Calculated properties

indium gallium oxide (amorphous, 1 In per 5 Ga), Ga atom (bonded to 5 O at 1.83 to 2.17 Å), defect-free, quenched sample 7 / DFT (r2SCAN) (remark: such values missed their lab check; a learned potential made the glass) / C_Q(⁷¹Ga) 20.0 MHz / ηQ 0.75
amorphous phase of In-Ga-Zn-O with 1:4:1 cation stoichiometry, Ga atom (bonded to 4 O at 1.83 to 1.89 Å) (the lower in coupling of 2 such), defect-free, quenched sample 4 / HSE06 on r2SCAN geometries (remark: such values missed their lab check; a learned potential made the glass) / C_Q(⁷¹Ga) 12.4 MHz
amorphous In-Ga oxide (In:Ga = 1:1), Ga atom (bonded to 4 O; 3.88 Å from the defect) at interstitial H (charge -1; as a hydroxyl; nearest metals Ga at 2.3 Å, Ga at 2.5 Å, In at 2.6 Å, Ga at 2.6 Å and In at 2.9 Å) / DFT (r2SCAN) (remark: such values missed their lab check; a learned potential made the glass; metals trap two of the electrons, and in HSE06 such forms are almost never as stable as charge +1; includes a lasting rearrangement of the glass; the sign means little, as η is near 1) / C_Q(⁷¹Ga) -12.9 MHz / ηQ 0.99
amorphous phase of In-Ga-Zn-O with 3:2:1 cation stoichiometry, Ga atom (bonded to 4 O; 3.65 Å from the defect) at interstitial H (charge +1; as a hydroxyl; nearest metals Ga at 2.4 Å, Zn at 2.7 Å, In at 2.7 Å, Ga at 2.8 Å and In at 3.2 Å) / LAK on r2SCAN geometries (remark: such values missed their lab check; a learned potential made the glass) / C_Q(⁷¹Ga) 12.8 MHz
amorphous In-Ga-Zn oxide (In:Ga:Zn = 1:3:6), Ga atom (bonded to 4 O; 2.71 Å from the defect) at interstitial H (charge +1; as a hydroxyl; nearest metals Zn at 2.3 Å, Zn at 2.4 Å, Ga at 2.5 Å, Zn at 2.6 Å and Ga at 2.7 Å) / LAK on r2SCAN geometries (remark: such values missed their lab check; a learned potential made the glass) / C_Q(⁷¹Ga) -8.8 MHz
gallium zinc oxide (amorphous, 2 Ga per 1 Zn), Ga atom (bonded to 4 O at 1.84 to 1.88 Å), defect-free, quenched sample 5 / DFT (r2SCAN) (remark: such values missed their lab check; a learned potential made the glass) / C_Q(⁷¹Ga) 33.0 MHz / ηQ 0.14
amorphous In-Ga-Zn oxide (In:Ga:Zn = 1:2:1), Ga atom (bonded to 4 O; 3.17 Å from the defect) at interstitial H (charge -1; as a hydroxyl; nearest metals In at 2.7 Å, In at 2.9 Å, Ga at 3.1 Å, Ga at 3.2 Å and In at 3.2 Å) / HSE06 on r2SCAN geometries (remark: such values missed their lab check; a learned potential made the glass; metals trap two of the electrons, and in HSE06 such forms are almost never as stable as charge +1; includes a lasting rearrangement of the glass) / C_Q(⁷¹Ga) 9.6 MHz
indium gallium oxide (amorphous, 2 In per 1 Ga), Ga atom (bonded to 5 O; to 4 O without the defect; 3.25 Å from the defect) at an O vacancy (charge +2; the missing O was bonded to 2 In and 1 Ga; nearest metals Ga at 2.0 Å, In at 2.3 Å, In at 2.5 Å, Ga at 2.7 Å and In at 3.0 Å) / DFT (r2SCAN) (remark: such values missed their lab check; a learned potential made the glass; the sign means little, as η is near 1) / C_Q(⁷¹Ga) -21.5 MHz / ηQ 0.98
indium gallium oxide (amorphous, 1 In per 2 Ga), Ga atom (bonded to 5 O; 3.99 Å from the defect) at interstitial H (charge +1; as a hydroxyl; nearest metals Ga at 2.4 Å, Ga at 2.4 Å, Ga at 3.0 Å, Ga at 3.1 Å and In at 3.4 Å) / DFT (r2SCAN) (remark: such values missed their lab check; a learned potential made the glass) / C_Q(⁷¹Ga) 8.4 MHz / ηQ 0.77
amorphous phase of In-Ga-Zn-O with 2:3:1 cation stoichiometry, Ga atom (bonded to 5 O; 3.12 Å from the defect) at interstitial H (charge -1; as H on metal; nearest metals In at 1.9 Å, In at 1.9 Å, In at 2.8 Å, Ga at 3.0 Å and Ga at 3.1 Å) / LAK on r2SCAN geometries (remark: such values missed their lab check; a learned potential made the glass; usually not the lowest form at this charge; includes a lasting rearrangement of the glass) / C_Q(⁷¹Ga) 11.6 MHz
gallium zinc oxide (amorphous, 1 Ga per 1 Zn), Ga atom (bonded to 4 O; 3.69 Å from the defect) at an O vacancy (charge +2; the missing O was bonded to 1 Ga and 2 Zn; nearest metals Zn at 2.5 Å, Zn at 2.5 Å, Ga at 2.8 Å, Ga at 3.1 Å and Ga at 3.4 Å) / HSE06 on r2SCAN geometries (remark: such values missed their lab check; a learned potential made the glass; includes a lasting rearrangement of the glass) / C_Q(⁷¹Ga) -11.8 MHz
amorphous In-Ga-Zn oxide (In:Ga:Zn = 1:1:2), Ga atom (with a share of the trapped electrons; neighbours O at 1.88, 1.89 and 1.90 Å; nearest metal In at 2.67 Å; 1.61 Å from the defect) at an O vacancy (charge 0; the missing O was bonded to 1 In, 1 Ga and 2 Zn; nearest metals Ga at 1.6 Å, In at 1.6 Å, Zn at 2.7 Å, Zn at 2.9 Å and Ga at 3.1 Å) / LAK on r2SCAN geometries (remark: such values missed their lab check; a learned potential made the glass; the sign means little, as η is near 1) / C_Q(⁷¹Ga) -15.2 MHz / ηQ 0.79
amorphous Ga2O3, Ga atom (bonded to 5 O at 1.86 to 2.19 Å), defect-free, quenched sample 6 / DFT (r2SCAN) (remark: such values missed their lab check; a learned potential made the glass) / C_Q(⁷¹Ga) 9.1 MHz / ηQ 0.76
gallium zinc oxide (amorphous, 5 Ga per 1 Zn), Ga atom (bonded to 5 O; 3.47 Å from the defect) at an O vacancy with one H 2.0 Å away (charge -1; as H on metal; the missing O was bonded to 3 Ga; the metals nearest to the vacant site are Ga at 1.2 Å, Ga at 1.5 Å, Ga at 2.9 Å, Ga at 3.3 Å and Ga at 3.5 Å) / DFT (r2SCAN) (remark: such values missed their lab check; a learned potential made the glass; metals trap two of the electrons; includes a lasting rearrangement of the glass) / C_Q(⁷¹Ga) 11.7 MHz / ηQ 0.71
amorphous phase of In-Ga-Zn-O with 3:1:1 cation stoichiometry, Ga atom (bonded to 4 O; 3.20 Å from the defect) at an O vacancy with one H 2.9 Å away (charge -1; as H on metal; the missing O was bonded to 2 In, 1 Ga and 1 Zn; the metals nearest to the vacant site are Ga at 1.4 Å, In at 2.0 Å, In at 2.2 Å, Zn at 2.4 Å and Ga at 3.2 Å) / LAK on r2SCAN geometries (remark: such values missed their lab check; a learned potential made the glass; the structure isn't a minimum in HSE06; it may ionize in a larger cell; metals trap two of the electrons, and in HSE06 such forms are almost never as stable as charge +1) / C_Q(⁷¹Ga) -13.2 MHz
amorphous phase of In-Ga-Zn-O with 5:1:3 cation stoichiometry, Ga atom (bonded to 4 O at 1.84 to 1.88 Å), defect-free, quenched sample 5 / HSE06 on r2SCAN geometries (remark: such values missed their lab check; a learned potential made the glass) / C_Q(⁷¹Ga) 9.0 MHz